{"formula": "AlInO3", "sg": "R-3c", "xc": "r²SCAN", "electron effective mass [electron masses]": 0.29}